Computed values

With G0W0@ωB97X-D3(BJ)//ωB97X-D3(BJ), we obtain for gaseous ReO3 (name: rhenium trioxide) (remark: not checked against measurements) a binding energy of occupied level 1 (counted from the highest, with levels of like energy grouped) of 11.1 eV, a binding energy of occupied level 2 (counted from the highest, with levels of like energy grouped) of 12.6 eV, a binding energy of occupied level 3 (counted from the highest, with levels of like energy grouped) of 12.7 eV, a binding energy of occupied level 4 (counted from the highest, with levels of like energy grouped) of 13.1 eV, a binding energy of occupied level 5 (counted from the highest, with levels of like energy grouped) of 15.0 eV and a binding energy of occupied level 6 (counted from the highest, with levels of like energy grouped) of 15.1 eV.
With G0W0@ωB97X-D3(BJ)//ωB97X-D3(BJ), we obtain for gaseous HOCl (name: hypochlorous acid) a binding energy of occupied level 1 (counted from the highest, with levels of like energy grouped) of 11.2 eV, a binding energy of occupied level 2 (counted from the highest, with levels of like energy grouped) of 12.2 eV, a binding energy of occupied level 3 (counted from the highest, with levels of like energy grouped) of 15.0 eV, a binding energy of occupied level 4 (counted from the highest, with levels of like energy grouped) of 15.8 eV and a binding energy of occupied level 5 (counted from the highest, with levels of like energy grouped) of 18.4 eV.
With G0W0@ωB97X-D3(BJ)//ωB97X-D3(BJ), we obtain for gaseous AsH2(NH2) (name: aminoarsine) a binding energy of occupied level 1 (counted from the highest, with levels of like energy grouped) of 10.1 eV, a binding energy of occupied level 2 (counted from the highest, with levels of like energy grouped) of 10.1 eV, a binding energy of occupied level 3 (counted from the highest, with levels of like energy grouped) of 13.1 eV, a binding energy of occupied level 4 (counted from the highest, with levels of like energy grouped) of 14.1 eV and a binding energy of occupied level 5 (counted from the highest, with levels of like energy grouped) of 16.8 eV.
Calculations on gaseous GeMe3(NCO) (name: (isocyanato)trimethylgermane) with G0W0@ωB97X-D3(BJ)//ωB97X-D3(BJ) yield a binding energy of occupied level 1 (counted from the highest, with levels of like energy grouped) of 10.4 eV, a binding energy of occupied level 2 (counted from the highest, with levels of like energy grouped) of 11.6 eV, a binding energy of occupied level 3 (counted from the highest, with levels of like energy grouped) of 13.9 eV, a binding energy of occupied level 4 (counted from the highest, with levels of like energy grouped) of 14.3 eV, a binding energy of occupied level 5 (counted from the highest, with levels of like energy grouped) of 14.8 eV and a binding energy of occupied level 6 (counted from the highest, with levels of like energy grouped) of 15.2 eV.
With G0W0@ωB97X-D3(BJ)//ωB97X-D3(BJ), we obtain for gaseous PtO(OH) (name: hydroxooxoplatinum) (remark: not checked against measurements) a binding energy of occupied level 1 (counted from the highest, with levels of like energy grouped) of 10.3 eV, a binding energy of occupied level 2 (counted from the highest, with levels of like energy grouped) of 10.4 eV, a binding energy of occupied level 3 (counted from the highest, with levels of like energy grouped) of 10.5 eV, a binding energy of occupied level 4 (counted from the highest, with levels of like energy grouped) of 11.5 eV, a binding energy of occupied level 5 (counted from the highest, with levels of like energy grouped) of 11.8 eV and a binding energy of occupied level 6 (counted from the highest, with levels of like energy grouped) of 12.8 eV.
Calculations on gaseous ZnEtPh (name: ethyl(phenyl)zinc) with G0W0@ωB97X-D3(BJ)//ωB97X-D3(BJ) yield a binding energy of occupied level 1 (counted from the highest, with levels of like energy grouped) of 9.0 eV.
With G0W0@ωB97X-D3(BJ)//ωB97X-D3(BJ), we obtain for gaseous NF2 (name: nitrogen difluoride) (remark: not checked against measurements) a binding energy of occupied level 1 (counted from the highest, with levels of like energy grouped) of 12.2 eV, a binding energy of occupied level 2 (counted from the highest, with levels of like energy grouped) of 14.6 eV, a binding energy of occupied level 3 (counted from the highest, with levels of like energy grouped) of 15.2 eV, a binding energy of occupied level 4 (counted from the highest, with levels of like energy grouped) of 16.4 eV, a binding energy of occupied level 5 (counted from the highest, with levels of like energy grouped) of 17.4 eV and a binding energy of occupied level 6 (counted from the highest, with levels of like energy grouped) of 18.5 eV.
With G0W0@ωB97X-D3(BJ)//ωB97X-D3(BJ), we obtain for gaseous Ti(CH2tBu)Cl3 (name: trichloro(neopentyl)titanium) (remark: not checked against measurements) a binding energy of occupied level 1 (counted from the highest, with levels of like energy grouped) of 10.2 eV, a binding energy of occupied level 2 (counted from the highest, with levels of like energy grouped) of 11.5 eV, a binding energy of occupied level 3 (counted from the highest, with levels of like energy grouped) of 11.7 eV, a binding energy of occupied level 4 (counted from the highest, with levels of like energy grouped) of 12.1 eV, a binding energy of occupied level 5 (counted from the highest, with levels of like energy grouped) of 12.2 eV and a binding energy of occupied level 6 (counted from the highest, with levels of like energy grouped) of 12.6 eV.
Calculations on gaseous SbCl4 (name: antimony tetrachloride) with G0W0@ωB97X-D3(BJ)//ωB97X-D3(BJ) (remark: not checked against measurements) yield a binding energy of occupied level 1 (counted from the highest, with levels of like energy grouped) of 9.5 eV, a binding energy of occupied level 2 (counted from the highest, with levels of like energy grouped) of 12.0 eV, a binding energy of occupied level 3 (counted from the highest, with levels of like energy grouped) of 12.2 eV, a binding energy of occupied level 4 (counted from the highest, with levels of like energy grouped) of 12.4 eV, a binding energy of occupied level 5 (counted from the highest, with levels of like energy grouped) of 12.8 eV and a binding energy of occupied level 6 (counted from the highest, with levels of like energy grouped) of 13.0 eV.
Calculations on gaseous CHBr3 (name: tribromomethane) with G0W0@ωB97X-D3(BJ)//ωB97X-D3(BJ) yield a binding energy of occupied level 1 (counted from the highest, with levels of like energy grouped) of 10.4 eV, a binding energy of occupied level 2 (counted from the highest, with levels of like energy grouped) of 10.9 eV, a binding energy of occupied level 3 (counted from the highest, with levels of like energy grouped) of 11.7 eV, a binding energy of occupied level 4 (counted from the highest, with levels of like energy grouped) of 14.8 eV and a binding energy of occupied level 5 (counted from the highest, with levels of like energy grouped) of 16.2 eV.
With G0W0@ωB97X-D3(BJ)//ωB97X-D3(BJ), we obtain for gaseous Hf(MeCp)Me(OMe) (name: methoxo(methyl)(methylcyclopentadienyl)hafnium) (remark: not checked against measurements) a binding energy of occupied level 1 (counted from the highest, with levels of like energy grouped) of 5.8 eV, a binding energy of occupied level 2 (counted from the highest, with levels of like energy grouped) of 8.7 eV, a binding energy of occupied level 3 (counted from the highest, with levels of like energy grouped) of 9.0 eV, a binding energy of occupied level 4 (counted from the highest, with levels of like energy grouped) of 9.2 eV, a binding energy of occupied level 5 (counted from the highest, with levels of like energy grouped) of 10.7 eV and a binding energy of occupied level 6 (counted from the highest, with levels of like energy grouped) of 12.6 eV.
Calculations on gaseous ZrCl3(dmp) (name: trichloro(3-dimethylaminopropyl)zirconium) with G0W0@ωB97X-D3(BJ)//ωB97X-D3(BJ) (remark: not checked against measurements) yield a binding energy of occupied level 1 (counted from the highest, with levels of like energy grouped) of 9.4 eV, a binding energy of occupied level 2 (counted from the highest, with levels of like energy grouped) of 10.8 eV, a binding energy of occupied level 3 (counted from the highest, with levels of like energy grouped) of 11.2 eV, a binding energy of occupied level 4 (counted from the highest, with levels of like energy grouped) of 11.4 eV, a binding energy of occupied level 5 (counted from the highest, with levels of like energy grouped) of 11.8 eV and a binding energy of occupied level 6 (counted from the highest, with levels of like energy grouped) of 12.0 eV.
With G0W0@ωB97X-D3(BJ)//ωB97X-D3(BJ), we obtain for gaseous ZnEt2(py) (name: diethyl(pyridine)zinc) a binding energy of occupied level 1 (counted from the highest, with levels of like energy grouped) of 8.0 eV.
With G0W0@ωB97X-D3(BJ)//ωB97X-D3(BJ), we obtain for gaseous HfCl4(NHMe2) (name: tetrachloro(dimethylamine)hafnium) (remark: not checked against measurements) a binding energy of occupied level 1 (counted from the highest, with levels of like energy grouped) of 11.1 eV, a binding energy of occupied level 2 (counted from the highest, with levels of like energy grouped) of 11.3 eV, a binding energy of occupied level 3 (counted from the highest, with levels of like energy grouped) of 11.7 eV, a binding energy of occupied level 4 (counted from the highest, with levels of like energy grouped) of 12.2 eV, a binding energy of occupied level 5 (counted from the highest, with levels of like energy grouped) of 12.2 eV and a binding energy of occupied level 6 (counted from the highest, with levels of like energy grouped) of 12.4 eV.
Calculations on gaseous AlPhCl2 (name: dichloro(phenyl)aluminium) with G0W0@ωB97X-D3(BJ)//ωB97X-D3(BJ) yield a binding energy of occupied level 1 (counted from the highest, with levels of like energy grouped) of 9.6 eV.
With G0W0@ωB97X-D3(BJ)//ωB97X-D3(BJ), we obtain for gaseous SnH2(OH2) (name: aquadihydridotin) a binding energy of occupied level 1 (counted from the highest, with levels of like energy grouped) of 8.2 eV.
Calculations on gaseous Nb(NtBu)(OH)3 (name: (tert-butylimido)trihydroxoniobium) with G0W0@ωB97X-D3(BJ)//ωB97X-D3(BJ) (remark: not checked against measurements) yield a binding energy of occupied level 1 (counted from the highest, with levels of like energy grouped) of 9.5 eV, a binding energy of occupied level 2 (counted from the highest, with levels of like energy grouped) of 11.2 eV, a binding energy of occupied level 3 (counted from the highest, with levels of like energy grouped) of 11.4 eV, a binding energy of occupied level 4 (counted from the highest, with levels of like energy grouped) of 12.0 eV, a binding energy of occupied level 5 (counted from the highest, with levels of like energy grouped) of 12.4 eV and a binding energy of occupied level 6 (counted from the highest, with levels of like energy grouped) of 12.8 eV.
Calculations on gaseous RhCp(NMe3) (name: (cyclopentadienyl)(trimethylamine)rhodium) with G0W0@ωB97X-D3(BJ)//ωB97X-D3(BJ) (remark: not checked against measurements) yield a binding energy of occupied level 1 (counted from the highest, with levels of like energy grouped) of 5.8 eV, a binding energy of occupied level 2 (counted from the highest, with levels of like energy grouped) of 6.0 eV, a binding energy of occupied level 3 (counted from the highest, with levels of like energy grouped) of 6.6 eV, a binding energy of occupied level 4 (counted from the highest, with levels of like energy grouped) of 7.0 eV, a binding energy of occupied level 5 (counted from the highest, with levels of like energy grouped) of 7.5 eV and a binding energy of occupied level 6 (counted from the highest, with levels of like energy grouped) of 7.6 eV.
Calculations on gaseous ZrCp2Me (name: bis(cyclopentadienyl)(methyl)zirconium) with G0W0@ωB97X-D3(BJ)//ωB97X-D3(BJ) (remark: not checked against measurements) yield a binding energy of occupied level 1 (counted from the highest, with levels of like energy grouped) of 5.7 eV, a binding energy of occupied level 2 (counted from the highest, with levels of like energy grouped) of 8.4 eV, a binding energy of occupied level 3 (counted from the highest, with levels of like energy grouped) of 8.8 eV, a binding energy of occupied level 4 (counted from the highest, with levels of like energy grouped) of 8.9 eV, a binding energy of occupied level 5 (counted from the highest, with levels of like energy grouped) of 9.3 eV and a binding energy of occupied level 6 (counted from the highest, with levels of like energy grouped) of 12.6 eV.
With G0W0@ωB97X-D3(BJ)//ωB97X-D3(BJ), we obtain for gaseous TiOCl2 (name: dichlorooxotitanium) (remark: not checked against measurements) a binding energy of occupied level 1 (counted from the highest, with levels of like energy grouped) of 11.9 eV, a binding energy of occupied level 2 (counted from the highest, with levels of like energy grouped) of 12.3 eV, a binding energy of occupied level 3 (counted from the highest, with levels of like energy grouped) of 12.4 eV, a binding energy of occupied level 4 (counted from the highest, with levels of like energy grouped) of 12.6 eV, a binding energy of occupied level 5 (counted from the highest, with levels of like energy grouped) of 12.7 eV and a binding energy of occupied level 6 (counted from the highest, with levels of like energy grouped) of 13.6 eV.
Calculations on gaseous Ru(PhEt) (name: (ethylbenzene)ruthenium) with G0W0@ωB97X-D3(BJ)//ωB97X-D3(BJ) (remark: not checked against measurements) yield a binding energy of occupied level 1 (counted from the highest, with levels of like energy grouped) of 6.2 eV, a binding energy of occupied level 2 (counted from the highest, with levels of like energy grouped) of 6.6 eV, a binding energy of occupied level 3 (counted from the highest, with levels of like energy grouped) of 6.6 eV, a binding energy of occupied level 4 (counted from the highest, with levels of like energy grouped) of 7.4 eV, a binding energy of occupied level 5 (counted from the highest, with levels of like energy grouped) of 7.5 eV and a binding energy of occupied level 6 (counted from the highest, with levels of like energy grouped) of 9.8 eV.
Calculations on gaseous Hf(NMe2)2(NEtMe) (name: bis(dimethylamido)(ethylmethylamido)hafnium) with G0W0@ωB97X-D3(BJ)//ωB97X-D3(BJ) (remark: not checked against measurements) yield a binding energy of occupied level 1 (counted from the highest, with levels of like energy grouped) of 5.5 eV, a binding energy of occupied level 2 (counted from the highest, with levels of like energy grouped) of 8.1 eV, a binding energy of occupied level 3 (counted from the highest, with levels of like energy grouped) of 8.4 eV, a binding energy of occupied level 4 (counted from the highest, with levels of like energy grouped) of 10.9 eV, a binding energy of occupied level 5 (counted from the highest, with levels of like energy grouped) of 11.2 eV and a binding energy of occupied level 6 (counted from the highest, with levels of like energy grouped) of 12.4 eV.
Calculations on gaseous Mn(allyl) (name: (allyl)manganese) with G0W0@ωB97X-D3(BJ)//ωB97X-D3(BJ) (remark: not checked against measurements) yield a binding energy of occupied level 1 (counted from the highest, with levels of like energy grouped) of 7.0 eV, a binding energy of occupied level 2 (counted from the highest, with levels of like energy grouped) of 7.5 eV, a binding energy of occupied level 3 (counted from the highest, with levels of like energy grouped) of 8.0 eV, a binding energy of occupied level 4 (counted from the highest, with levels of like energy grouped) of 11.7 eV, a binding energy of occupied level 5 (counted from the highest, with levels of like energy grouped) of 11.7 eV and a binding energy of occupied level 6 (counted from the highest, with levels of like energy grouped) of 12.2 eV.
With G0W0@ωB97X-D3(BJ)//ωB97X-D3(BJ), we obtain for gaseous MoF3Cl3 (name: trichlorotrifluoromolybdenum) (remark: not checked against measurements) a binding energy of occupied level 1 (counted from the highest, with levels of like energy grouped) of 11.8 eV, a binding energy of occupied level 2 (counted from the highest, with levels of like energy grouped) of 12.4 eV, a binding energy of occupied level 3 (counted from the highest, with levels of like energy grouped) of 12.5 eV, a binding energy of occupied level 4 (counted from the highest, with levels of like energy grouped) of 12.8 eV, a binding energy of occupied level 5 (counted from the highest, with levels of like energy grouped) of 12.8 eV and a binding energy of occupied level 6 (counted from the highest, with levels of like energy grouped) of 13.9 eV.
With G0W0@ωB97X-D3(BJ)//ωB97X-D3(BJ), we obtain for gaseous WCl2Br (name: bromodichlorotungsten) (remark: not checked against measurements) a binding energy of occupied level 1 (counted from the highest, with levels of like energy grouped) of 8.5 eV, a binding energy of occupied level 2 (counted from the highest, with levels of like energy grouped) of 9.5 eV, a binding energy of occupied level 3 (counted from the highest, with levels of like energy grouped) of 11.5 eV, a binding energy of occupied level 4 (counted from the highest, with levels of like energy grouped) of 12.0 eV, a binding energy of occupied level 5 (counted from the highest, with levels of like energy grouped) of 12.4 eV and a binding energy of occupied level 6 (counted from the highest, with levels of like energy grouped) of 12.9 eV.